DFT results

compound	space group	functional	shear modulus G [GPa]	Young's modulus [GPa]
monoclinic Ca3Pd7Si4	C2/m	r2SCAN	44	118